crystal; space group; functional; result
HgRbH₃; Pm3̄m; PET-MAD-S 1.6 (machine-learned potential); formation energy per atom 0.04 eV/atom
Al3P2As; P3m1; DFT-PBEsol; volume 21.3 A^3/atom